Calculated properties

Task: estimate the HSE result for orthorhombic Sc2TeS2 [Immm, no. 71].
Answer: computed lowest direct bandgap 2.11 eV and computed Eg (with SOC) 1.47 eV

Task: estimate the HSE result for tetragonal AgAlSiSe4 [I-4, no. 82].
Answer: computed lowest direct bandgap 3.42 eV

Task: estimate the HSE06+D3 result for orthorhombic Sc3BO6 [Cmc21, no. 36].
Answer: computed lowest direct bandgap 5.68 eV, crystallographic density Dx 4.09 g/cm3 and formation energy ΔEcp relative to the most competing phases 40 meV per atom

Q: What does HSE give for orthorhombic bismuth metasilicate [Cmc21, no. 36]?
A: The computed lowest direct bandgap is 4.02 eV and the computed Eg (with SOC) is 3.68 eV.

Task: estimate the HSE result for rhombohedral bismuth(III) selenide [R-3m, no. 166].
Answer: computed lowest direct bandgap 0.82 eV and computed Eg (with SOC) 0.09 eV
Experimentally, Bi2Se3 (R-3m) has a band gap of 0.27 eV (tetradymite, 298 K) and a band gap of 0.3 eV (rhombohedral, single crystal).

Task: estimate the HSE result for Li3LaP2 [P-3m1].
Answer: computed lowest direct bandgap 1.46 eV and computed Eg (with SOC) 1.01 eV

Task: estimate the HSE result for trigonal NaCaYF6 (sodium calcium yttrium fluoride) [P3, no. 143].
Answer: computed lowest direct bandgap 9.97 eV

Task: estimate the HSE result for tetragonal CsLiSe (cesium lithium selenide) [P4/nmm, no. 129].
Answer: computed lowest direct bandgap 3.37 eV